Calculated properties

TiMo₃N₄ [P6₃/mmc, hexagonal], neutral Mo on the Ti site (MoTi), 32-atom host supercell / GGA-PBEsol / mean outward NN displacement Δr around the defect 0.015 Å / maximum host-atom displacement Δr_max 0.023 Å
InGa₃Se₃S [P3m1, trigonal], neutral native In interstitial (Inᵢ), 32-atom supercell, elemental reference states / PET-OMAD-S+D3(BJ) (machine-learned potential) / defect formation energy 1.71 eV
InGa₂Al₃P₅N [Cm, monoclinic] / SCAN / excess enthalpy over a mechanical mixture of P1 InGa₂Al₃P₆ and P1 InGa₂Al₃N₆ 109.2 meV atom⁻¹
Nb3CN2 [P-6m2] / PW91 / density of states N(E) averaged over approximately E_F ± 0.4 eV 0.385 states/eV per atom